| formula | symmetry | system | method | remark | result |
|---|---|---|---|---|---|
| SiH2(NEt2)2 adsorbed on Si(100)-(2×1), with one H on each dimer atom | - | molecular adsorption, coverage 0.42 nm⁻² | r2SCAN+rVV10 | not checked against measurements | adsorption energy (negative if bound) -0.57 eV |
| clean In$_{0.5}$Ga$_{0.5}$As(110) slab | - | surface As atom (bonded to Ga and 2 In; level with the surface's top heavy atom; one of 3 alike) | PBEsol ΔSCF on r2SCAN+rVV10 geometries | its lab check passed, but had no case like this; the alloy is an ordered stand-in | As 3d5/2 CLS relative to the substrate component -0.16 eV |
| Al | Fm$\bar{3}$m | free-standing (111) slab, 1.15 nm thick,, number of atomic layers N = 5 | r²SCAN | this method missed its lab check on elements' work functions | WF 4.14 eV |
| gas-phase ion-pair dissociation e⁻ + CHCl$_{2}$Br → CCl$_{2}$Br⁺ + H⁻ + e⁻ | - | - | ωB97M-V//ωB97X-D3(BJ) | not checked against measurements | thermodynamic energy threshold E$_{thr}$ at 0 K 11.10 eV |
| the gas-phase dissociative ionization e⁻ + CF3OCH3 → CH3OCF2 + F⁺ + 2 e⁻ | - | parent molecule: methyl trifluoromethyl ether | ωB97M-V//ωB97X-D3(BJ) | - | thermodynamic energy threshold E$_{thr}$ at 0 K 22.94 eV |
| beta-Si$_{3}$N$_{4}$ | - | point defect $\mathrm{Bi_{Si}}$, most stable geometry for each charge state | HSE06 | not checked against measurements | change in defect formation energy at -1.5% volumetric strain under hydrostatic deformation, charge state +1, Fermi level at the VBM 322 meV; change in defect formation energy at +1.5% volumetric strain under hydrostatic deformation, charge state +1, Fermi level at the VBM -315 meV; change in defect formation energy at -2% biaxial strain in the (001) plane for charge state +1, with the Fermi level at the VBM 647 meV; change in defect formation energy at +2% biaxial strain in the (001) plane for charge state +1, with the Fermi level at the VBM -647 meV; change in defect formation energy at -1% strain under uniaxial stress along [100] for charge state +1, most favorable orientation, Fermi level at the VBM 80 meV; change in defect formation energy at +1% strain under uniaxial stress along [100] for charge state +1, most favorable orientation, Fermi level at the VBM -111 meV |
| gas-phase dissociative ionization e⁻ + Rh(acac)(C2H4) → Rh(acac) + C2H4⁺ + 2 e⁻ | - | acac: acetylacetonato | ωB97M-V//ωB97X-D3(BJ) | not checked against measurements; a ground state's spin is unsure; spin-contaminated | thermodynamic energy threshold E$_{thr}$ at 0 K 11.97 eV |
| wurtzite GaN | P63mc | B on Ga's site next to interstitial H, charge +1, atom: N with 1 H at 1.01 Å and 3 Ga at 1.94 to 1.95 Å, 1.0 Å from the defect | r2SCAN ΔSCF | such values missed their lab check | binding-energy shift of the N 1s photoemission peak from its position in the defect-free material 1.06 eV; N 1s initial-state CLS vs. defect-free bulk 0.63 eV; final-state contribution to the N 1s core-level shift relative to the perfect crystal 0.43 eV |
| hydroxylated monoclinic HfO2(-111), with 2.3 terminal OH and 2.3 bridging OH per nm² | - | I atom (in HHfI2O; bonded to Hf, and to Hf of the surface; accepting an H bond from O) of the adsorbed product of the step O-HfI3* + H2O → O-HfI2(OH)* + HI (earlier: HfI4 binds at O-H and loses I as HI), coverage 0.76 per nm² | r2SCAN+rVV10 | the product may have lower forms | interatomic distance between bonded I and Hf atoms 3.07 Å; interatomic distance of the I-Hf bond (adsorbate to substrate) 3.11 Å; H···A distance as acceptor A in O–H···A 2.93 Å; Δz above the uppermost heavy atom of the adsorbate-free surface 1.4 Å |
| interstitial O in amorphous In-Ga oxide (In:Ga = 1:5) | - | at a site where it rests at charge 0 as a peroxide ion, with O bonded to Ga at 1.88 Å, In at 2.13 Å, and O bonded to Ga at 1.96 Å, Ga at 1.98 Å | HSE06 (relaxed in HSE06) | a learned potential made the glass; not checked against measurements, and a related check on crystals missed; the RPA puts such levels lower in energy; one site in one model | (0/2-) charge transition level below the CBM 1.32 eV |
| P42/nmc tetragonal modification of ZrO$_{2}$ | - | epitaxially strained to the (101) plane of the polar phase at +2% biaxial strain, in its own lowest-energy orientation | r2SCAN+rVV10 | not checked against measurements | ε$_{∞}$ (mean) 5.07 |
| a-Ga$_{2}$O$_{3}$ | - | O atom (bonded to 3 Ga; 2.30 Å from the defect) at an O vacancy (charge 0; the missing O was bonded to 4 Ga; nearest metals Ga at 1.5 Å, Ga at 1.8 Å, Ga at 2.3 Å, Ga at 2.3 Å and Ga at 3.4 Å) | r²SCAN | such values missed their lab check; a learned potential made the glass; the sign means little, as η is near 1 | ¹⁷O NMR quadrupolar coupling parameter C_Q -5.31 MHz; electric-field-gradient (EFG) asymmetry η 1 |